DFT results

| formula | space group | case | theory | remark | result |
|---|---|---|---|---|---|
| InGaAl2O6 | R3 | W substituting for In, 1 in 4 | GGA-PBE | doubtful | max. atomic spin moment m_s 2.168 μ_B |
| Ta3HfTi4Si8 | Pmm2 | - | GGA-PBEsol | doubtful: it includes the strain energy of another functional's geometry | formation enthalpy -0.48 eV/atom |